Simulation summary

[r2SCAN] In3MgSc4 (Pmma, No. 51), (110) facet: surface energy σ = 1.26 J/m^2